Compound  Case  Method  Remark  Result
hydrogen-passivated Ge(100)-2×1 surface with one hydrogen atom on each dimer atom  etch step (*Ge)2(*GeH)Ge• + SF4(g) → (*Ge)2(*GeH)GeF + SF3(g) (the dangling bond taking F from SF4), 1.28 nm² cell  r²SCAN+rVV10  -  zero-point vibrational energy (ZPVE) correction to the barrier height from the adsorbed state -0.03 eV; transition-state ZPVE relative to that of the separated reactants -0.04 eV; zero-point energy correction to the adsorption energy prior to reaction -0.01 eV
α-cristobalite SiO2(101) surface with a single-silanol density of 4.9 nm⁻²  reaction O-Ni(iPr-amd)* + H2 → O-NiH* + HiPr-amd (co-reactant's ligand exchange; following O-H* + Ni(iPr-amd)2 → O-Ni(iPr-amd)* + HiPr-amd; the grafted Ni is bonded to one O and one OH of the surface; iPr-amd = N,N'-diisopropylacetamidinato), 1.63 nm² cell  r²SCAN+rVV10  the reference surface isn't in its lowest form; the reference surface relaxed to a lower form; the saddle may be that of another motion; the surface has already gained unpaired spins  ZPE(TS) − ZPE(adsorbed state) 0.09 eV